Within r²SCAN, Co2NiGa2 (Cmcm) is found to have a Co 3d partial density of states at the Fermi level per eV per Co atom of 0.64, a Ni 3d partial density of states at the Fermi level per eV per Ni atom of 0.50, a Ga 4s partial density of states at the Fermi level per eV per Ga atom of 0.032 and a Ga 4p partial density of states at the Fermi level per eV per Ga atom of 0.18. Within r²SCAN, Pt5Cu3 (R-3m) is found to have an Im ε_inter at ħω = 3 eV of 10 and an Im ε_inter at ħω = 5 eV of 4.9. ordered SrTe0.5Se0.5 (R-3m) was studied in r²SCAN+rVV10, where its electron density-of-states effective mass equals 0.95 mₑ, its conduction-band effective DOS at 300 K equals 2.3e+19 cm^-3, its splitting between the lowest and second-lowest conduction bands equals 2.16 eV, its mh equals 0.69 mₑ, its m*_DOS,h equals 1.1 mₑ and its valence-band effective DOS at 300 K equals 2.9e+19 cm^-3. Ag3Au12Sb (P4/mmm) was studied in r²SCAN, where its average net Bader charge per Ag atom equals 0.30 e, its average net Bader charge per Au atom equals -0.12 e and its average net Bader charge per Sb atom equals 0.58 e. Within r²SCAN+U, Zn2NiF6 (C2/m) is found to have an electric field gradient Vzz at Zn of -4.91 ×10²¹ V/m², an EFG asymmetry parameter η at the Zn site of 0.94, an unsigned quadrupole coupling constant (QCC) of Zn of 14.5 MHz, a highest-frequency Zn NQR line of 3.87 MHz, an electric field gradient Vzz at Ni of -8.36 ×10²¹ V/m² and an EFG asymmetry parameter η at the Ni site of 0.05. Within r²SCAN, Cu2Au4Zn3 (C2/m) is found to have a mean Cu Bader volume of 11.9 Å^3, a mean Au Bader volume of 19.0 Å^3 and a mean Zn Bader volume of 11.6 Å^3. SrPt3Ag2 (P6/mmm) was studied in r²SCAN, where its lightness in the CIE L*a*b* color space equals 83, its color coordinate a* equals 0.00, its CIELAB b* equals 5 and its C* equals 5. BaAu2Bi2 (I4/mmm) was studied in r²SCAN+rVV10, where its bulk modulus B equals 64 GPa.